orthorhombic intermetallic LaAuZn₂Ga in Imm2, orthorhombic | DFT (r2SCAN) | ε2^inter(3 eV): 7.1 | ε2^inter(5 eV): 8.2
rhombohedral intermetallic Ta₂Nb₅Co₆ in R3̄m, rhombohedral | DFT (r2SCAN) | theoretical band-gap energy: 0.00 eV
tetragonal Fr₃Ge₂Cl₇ in I4/mmm, tetragonal | r2SCAN+rVV10 | electron DOS effective mass: 0.96 m₀ | NC (300 K): 2.4e+19 cm⁻³ | energy distance from the lowest conduction band to the next: 0.00 eV | hole eff. mass: 0.20 m₀ | effective hole mass for density of states calculations: 0.54 m₀ | Nv at 300 K: 1e+19 cm⁻³
AlH2P3O10 in P21/c | r2SCAN shifted to the HSE06 gap | refractive index at 589 nm for light polarized at 27° to a: 1.55 | real part of the refractive index for E ∥ b at 589 nm: 1.56 | principal refractive index at 589 nm (axis inclined 50° to c): 1.57